With PBE, we obtain for TlGaSe2 in I222 (+1% uniaxial strain along [010]) an electron effective mass of 0.23 m_e. Calculations on ScGe2SbTe5 in P3m1 (+1.5% biaxial strain in the (0001) plane) with GLLB-SC yield an electron effective mass of 0.27 m_e.